Calculations on ZrPt4Hg2Au2 in Imm2, orthorhombic with r2SCAN-L (remark: doubtful: it includes the strain energy of another functional's geometry) yield an E_mix (ref. ZrPt4Au4 and ZrPt4Hg4, both I4/mmm) of -1.455 meV atom⁻¹.

With r²SCAN, we obtain for ZrPt4HgAu3 in Fmm2, orthorhombic (remark: doubtful: the cell and its end members may not have kept one structure) an E_mix (ref. ZrPt4Au4 and ZrPt4Hg4, both I4/mmm) of -7.161 meV atom⁻¹.